First-principles data

Task: estimate the HSE06 result for Zn4SnSi3P8 (space group C2).
Answer: average distance d_avg from Sn to the 4 nearest atoms 2.472 Å and average distance d_avg from Si to the 4 nearest atoms 2.263 Å

Q: What does BEEF-vdW give for the Zn4Au3Mg (010) surface (space group C2/m) (3.6 Å film)?
A: The calculated VBM–CBM gap is 0.00 eV.

Q: What does revTPSS give for tin substituting for aluminum (site 2 of 2) in GaAl2ScO6 (space group R3) (1 in 8) (remark: doubtful: it includes the strain energy of another functional's geometry)?
A: The substitutional energy is 5.45 eV.

Task: estimate the r2SCAN result for the (110) surface of Zr5Se4 (space group I4/m) (7.3 Å film).
Answer: surface formation energy 0.54 J/m2

Task: estimate the SOGGA result for lead substituting for silicon in TiSi2 (space group P3_212) (1 in 18).
Answer: density of electronic states g(E) within roughly 0.4 eV on either side of the Fermi level 0.432 states/eV per atom

Task: estimate the r2SCAN result for bismuth substituting for tungsten in WGe2 (space group I4/mmm) (1 in 9).
Answer: lattice parameter a 3.381 Å, c 8.351 Å, average distance from the dopant site to its 10 nearest neighbors 2.891 Å and lattice volume change on a per-atom basis 5.616 %

Q: What does r2SCAN+SOC give for the (100) surface of LaPtAlSi2 (space group I4mm) (6.5 Å film)?
A: The surface formation energy is 1.11 J/m2.

Task: estimate the PBEsol result for ZnLaPO (space group P4/nmm).
Answer: heat of formation -1.92 eV/atom

Task: estimate the PBEsol+DMFT result for palladium substituting for cobalt in B2 GaCo (space group Pm-3m) (1 in 16).
Answer: maximum dynamically screened moment of a d shell in the paramagnetic state 0.267 μ_B and maximum equal-time d-shell moment 1.388 μ_B

Task: estimate the r2SCAN result for the Fe4Mn (010) surface (space group Fmmm) (7.8 Å film) (remark: doubtful: it includes the strain energy of another functional's geometry).
Answer: surface formation energy 2.39 J/m2

Q: What does PBEsol give for Ag8Ge (space group I4/mmm)?
A: The heat of formation is 0.03 eV/atom.

Task: estimate the HSEsol result for Cu2NiIrSc4 (space group R-3m).
Answer: density of electronic states g(E) within roughly 0.4 eV on either side of the Fermi level 0.516 states/eV per atom

Task: estimate the HISS result for InCu2Ga (space group P4/mmm).
Answer: calculated VBM–CBM gap 0.00 eV

Q: What does HSE06 give for the Ni2La2Ca (110) surface (space group Cmmm) (12.1 Å film)?
A: The WF is 2.57 eV.

Task: estimate the BEEF-vdW result for Au3Cu (space group R-3m) (remark: doubtful: it includes the strain energy of another functional's geometry).
Answer: heat of formation 0.03 eV/atom
As measured, Au3Cu (phase not stated) has a formation enthalpy of -16.1 kJ/mol (298 K).

Task: estimate the LDA result for I substituting for Se (next to 4 Zn) in HgZn2SeTe2 (space group P3m1) (1 in 6).
Answer: calculated HOMO-LUMO gap 0.000 eV

Q: What does HSEsol give for Sr2Pt4Ga3Sn (space group P-4m2)?
A: The density of electronic states g(E) within roughly 0.4 eV on either side of the Fermi level is 0.405 states/eV per atom.

Q: What does AM05 give for the SnInSc4C2 (11-20) surface (space group P-6m2) (8.3 Å film)?
A: The density of electronic states g(E) within roughly 0.2 eV on either side of the Fermi level is 0.535 states/eV per atom.

Q: What does HSE06 give for a neutral Zn-on-La antisite in La2RuZn3 (space group R-3m) (24-atom cell)?
A: The density of electronic states g(E) within roughly 0.4 eV on either side of the Fermi level is 0.476 states/eV per atom.

Task: estimate the r2SCAN result for copper substituting for nickel (site 2 of 4) in Ni4PdCo3 (space group R3m) (25% Cu).
Answer: density of electronic states g(E) within roughly 0.4 eV on either side of the Fermi level 0.960 states/eV per atom, spin polarisation near the Fermi level -69.14 %, total spin moment per cell 7.984 μ_B and max. atomic spin moment ms 2.060 μ_B

Task: estimate the vdW-DF3-opt2 result for germanium substituting for aluminum (5-fold site) in Al3LaSi (space group I4mm) (1 in 15) (remark: doubtful: it includes the strain energy of another functional's geometry).
Answer: substitutional energy -0.13 eV

Task: estimate the PBEsol result for arsenic substituting for phosphorus in NiYP2 (space group I-4m2) (1 in 18).
Answer: density of electronic states g(E) within roughly 0.4 eV on either side of the Fermi level 0.330 states/eV per atom

Task: estimate the MACE-MPA-0 (machine-learned potential) result for CdZn4Sc6Si (space group Cmmm).
Answer: transverse elastic wave velocity in the polycrystal 2.666 km/s and θD from the mean sound velocity 331.1 K

Task: estimate the HSEsol result for the Zn2MgF6 (10-10) surface (space group P-31m) (4.4 Å film).
Answer: IP 9.22 eV